First-principles data

Ti5Os8Sn3 (space group Pm-3m, cubic) was studied in r²SCAN+rVV10, where its shear modulus of elasticity equals 143 GPa and its elastic modulus (E) equals 364 GPa.